Calculated properties

When the (110) surface of FePtCu2 (P4mm) (9.5 Å film) is calculated with PBEsol, the mean nearest-neighbour distance is 2.478 angstrom, the vertical distance between the film's topmost and bottommost nuclei is 7.615 angstrom and the shortest nearest-neighbor distance is 2.410 angstrom.
We ran r2SCAN on Ta3Mo(110) (Fm-3m) (thickness t = 6.9 Å) and found that its mean nearest-neighbour distance is 2.766 angstrom, its vertical distance between the film's topmost and bottommost nuclei is 4.671 angstrom and its shortest nearest-neighbor distance is 2.745 angstrom.
We ran r2SCAN on the (010) surface of Ba5Ca (Amm2) (6.4 Å film) and found that its mean nearest-neighbour distance is 4.270 angstrom, its vertical distance between the film's topmost and bottommost nuclei is 4.858 angstrom and its shortest nearest-neighbor distance is 3.948 angstrom.
When TiRh5Ga4(110) (P4/mmm) (thickness t = 8.3 Å) is calculated with r2SCAN, the mean nearest-neighbour distance is 2.558 angstrom, the vertical distance between the film's topmost and bottommost nuclei is 6.787 angstrom and the shortest nearest-neighbor distance is 2.499 angstrom.
We ran r2SCAN on the (010) surface of Ca2Cu2Sn (C2/c) (5.6 Å film) and found that its mean nearest-neighbour distance is 2.649 angstrom, its vertical distance between the film's topmost and bottommost nuclei is 3.416 angstrom and its shortest nearest-neighbor distance is 2.492 angstrom.
When Ta2Ni3(100) (P4/nmm) (thickness t = 7.8 Å) is calculated with r2SCAN, the mean nearest-neighbour distance is 2.494 angstrom, the vertical distance between the film's topmost and bottommost nuclei is 6.135 angstrom and the shortest nearest-neighbor distance is 2.454 angstrom.
We ran PBEsol on a (110)-cut slab of CaPtZn3 (film thickness ca. 10 Å, Miller indices {112} in the underlying tetragonal lattice, Li substitution at the outermost Ca positions) and found that its mean nearest-neighbour distance is 2.527 angstrom, its distance between the outermost atomic planes is 7.907 angstrom and its distance from a substituent to the closest unsubstituted atom of the slab is 2.574 angstrom.
We ran r2SCAN on Ti8Nb(110) (I4/mmm) (thickness t = 12.3 Å) and found that its mean nearest-neighbour distance is 2.813 angstrom, its vertical distance between the film's topmost and bottommost nuclei is 10.09 angstrom and its shortest nearest-neighbor distance is 2.766 angstrom.
We ran HSE06 on the (100) surface of NbAsO5 (P4/n) (16.5 Å film) and found that its mean nearest-neighbour distance is 1.693 angstrom, its vertical distance between the film's topmost and bottommost nuclei is 16.22 angstrom and its shortest nearest-neighbor distance is 1.599 angstrom.
We ran r2SCAN on the (11-20) surface of Ba2PtGa (R3m) (4.5 Å film) and found that its mean nearest-neighbour distance is 2.784 angstrom, its vertical distance between the film's topmost and bottommost nuclei is 2.969 angstrom and its shortest nearest-neighbor distance is 2.471 angstrom.
When the (110) surface of Ca3Pd4Bi2 (C2/m) (8.4 Å film) is calculated with r2SCAN, the mean nearest-neighbour distance is 2.796 angstrom, the vertical distance between the film's topmost and bottommost nuclei is 7.089 angstrom and the shortest nearest-neighbor distance is 2.699 angstrom.
We ran HSE06 on In3AsSSe2(100) (Pmn2_1) (thickness t = 10.3 Å) and found that its mean nearest-neighbour distance is 2.509 angstrom, its vertical distance between the film's topmost and bottommost nuclei is 10.47 angstrom and its shortest nearest-neighbor distance is 2.378 angstrom.
When the (100) surface of ZrIrSi (Pnma) (6.5 Å film) is calculated with r2SCAN, the mean nearest-neighbour distance is 2.477 angstrom, the vertical distance between the film's topmost and bottommost nuclei is 6.194 angstrom and the shortest nearest-neighbor distance is 2.298 angstrom.
We ran r2SCAN on Hf3ZrBi2As2(11-20) (P3m1) (thickness t = 5.9 Å) and found that its mean nearest-neighbour distance is 2.641 angstrom, its vertical distance between the film's topmost and bottommost nuclei is 4.720 angstrom and its shortest nearest-neighbor distance is 2.514 angstrom.
We ran HSE06 on Pb2HgS3(100) (C2/m) (thickness t = 6.0 Å) and found that its mean nearest-neighbour distance is 2.567 angstrom, its vertical distance between the film's topmost and bottommost nuclei is 3.759 angstrom and its shortest nearest-neighbor distance is 2.394 angstrom.
We ran HSE06 on the (001) surface of CsAuTe (Pmma) (7.3 Å film) and found that its mean nearest-neighbour distance is 3.002 angstrom, its vertical distance between the film's topmost and bottommost nuclei is 4.205 angstrom and its shortest nearest-neighbor distance is 2.611 angstrom.
We ran r2SCAN on V8Co(110) (I4/mmm) (thickness t = 6.2 Å) and found that its mean nearest-neighbour distance is 2.488 angstrom, its vertical distance between the film's topmost and bottommost nuclei is 4.016 angstrom and its shortest nearest-neighbor distance is 2.481 angstrom.
When the (010) surface of PdAuBi4 (P21/c) (10.2 Å film) is calculated with r2SCAN, the mean nearest-neighbour distance is 2.745 angstrom, the vertical distance between the film's topmost and bottommost nuclei is 8.204 angstrom and the shortest nearest-neighbor distance is 2.714 angstrom.
When NbGa(001) (I4_1/amd) (thickness t = 19.7 Å) is calculated with r2SCAN, the mean nearest-neighbour distance is 2.579 angstrom, the vertical distance between the film's topmost and bottommost nuclei is 17.31 angstrom and the shortest nearest-neighbor distance is 2.455 angstrom.
We ran r2SCAN on TaSi2C3(110) (Cmc2_1) (thickness t = 4.9 Å) and found that its mean nearest-neighbour distance is 1.846 angstrom, its vertical distance between the film's topmost and bottommost nuclei is 3.430 angstrom and its shortest nearest-neighbor distance is 1.799 angstrom.
We ran HSE06 on the (100) surface of Hg3Zn2Te5 (Imm2) (8.9 Å film) and found that its mean nearest-neighbour distance is 2.675 angstrom, its vertical distance between the film's topmost and bottommost nuclei is 7.293 angstrom and its shortest nearest-neighbor distance is 2.600 angstrom.
When TiNbMo4Ru2(10-10) (R-3m) (thickness t = 6.4 Å) is calculated with r2SCAN, the mean nearest-neighbour distance is 2.525 angstrom, the vertical distance between the film's topmost and bottommost nuclei is 5.547 angstrom and the shortest nearest-neighbor distance is 2.351 angstrom.
We ran PBEsol on BeZn4S5(100) (I-4m2) (thickness t = 5.6 Å) and found that its mean nearest-neighbour distance is 2.210 angstrom, its vertical distance between the film's topmost and bottommost nuclei is 4.026 angstrom and its shortest nearest-neighbor distance is 2.052 angstrom.
We ran r2SCAN on Hf4GeSi(101) (P4/mcc) (thickness t = 8.1 Å) and found that its mean nearest-neighbour distance is 2.733 angstrom, its vertical distance between the film's topmost and bottommost nuclei is 6.620 angstrom and its shortest nearest-neighbor distance is 2.576 angstrom.
We ran r2SCAN on Co3Cu5(11-20) (R-3m) (thickness t = 3.7 Å) and found that its mean nearest-neighbour distance is 2.362 angstrom, its vertical distance between the film's topmost and bottommost nuclei is 2.453 angstrom and its shortest nearest-neighbor distance is 2.127 angstrom.
We ran PBEsol on the (10-10) surface of MnNi3Ga2 (P-3m1) (7.0 Å film) and found that its mean nearest-neighbour distance is 2.397 angstrom, its vertical distance between the film's topmost and bottommost nuclei is 5.735 angstrom and its shortest nearest-neighbor distance is 2.323 angstrom.
We ran r2SCAN on MoAl(100) (P4/nmm) (thickness t = 9.6 Å) and found that its mean nearest-neighbour distance is 2.607 angstrom, its vertical distance between the film's topmost and bottommost nuclei is 8.111 angstrom and its shortest nearest-neighbor distance is 2.474 angstrom.
When Hf6ZrTi2(10-10) (P6/mmm) (thickness t = 4.2 Å) is calculated with r2SCAN, the mean nearest-neighbour distance is 2.818 angstrom, the vertical distance between the film's topmost and bottommost nuclei is 2.800 angstrom and the shortest nearest-neighbor distance is 2.507 angstrom.
We ran PBEsol on the (100) surface of HfSnSe2Te2 (C2/m) (12.4 Å film) and found that its mean nearest-neighbour distance is 2.772 angstrom, its vertical distance between the film's topmost and bottommost nuclei is 10.00 angstrom and its shortest nearest-neighbor distance is 2.652 angstrom.
When Mn2ZnC(10-10) (P6_3/mmc) (thickness t = 4.9 Å) is calculated with r2SCAN, the mean nearest-neighbour distance is 2.094 angstrom, the vertical distance between the film's topmost and bottommost nuclei is 5.756 angstrom and the shortest nearest-neighbor distance is 1.943 angstrom.
When KIrS2(11-20) (P-3m1) (thickness t = 14.7 Å) is calculated with HSE06, the mean nearest-neighbour distance is 2.528 angstrom, the vertical distance between the film's topmost and bottommost nuclei is 14.23 angstrom and the shortest nearest-neighbor distance is 2.243 angstrom.
We ran HSE06 on La2Si2O7(110) (C2/m) (thickness t = 5.7 Å) and found that its mean nearest-neighbour distance is 1.755 angstrom, its vertical distance between the film's topmost and bottommost nuclei is 4.164 angstrom and its shortest nearest-neighbor distance is 1.621 angstrom.